ordered Sn0.5Ge0.25Si0.25 (P3m1), In replacing Sn (In_Sn) (next to 4 Ge), 1 out of 16 / PBE+D3 (remark: doubtful: it includes the strain energy of another functional's geometry) / substitution energy E_sub 0.0 eV
Al2PAs (Pm) / PBE / E_form -0.6 eV/atom